DFT-HSE06 gives MgCd2S3 (001) (Immm) (11.3 Å thick film) an average nearest-neighbor distance ⟨dNN⟩ of 2.581 Å, a vertical distance between the film's topmost and bottommost nuclei of 9.467 Å and a shortest interatomic distance d_min of 2.518 Å.
DFT-r2SCAN gives η-Ti3N2 (11-20) (8.9 Å thick film) an average nearest-neighbor distance ⟨dNN⟩ of 2.006 Å, a vertical distance between the film's topmost and bottommost nuclei of 7.367 Å and a shortest interatomic distance d_min of 1.892 Å.
DFT-HSE06 gives MgLa2O4 (110) (Cmce) (7.5 Å thick film) an average nearest-neighbor distance ⟨dNN⟩ of 2.117 Å, a vertical distance between the film's topmost and bottommost nuclei of 6.918 Å and a shortest interatomic distance d_min of 1.960 Å.
DFT-HSE06 predicts that GaAl4AsSb4 (100) (Imm2) (6.4 Å thick film) has an average nearest-neighbor distance ⟨dNN⟩ of 2.576 Å, a vertical distance between the film's topmost and bottommost nuclei of 4.896 Å and a shortest interatomic distance d_min of 2.429 Å.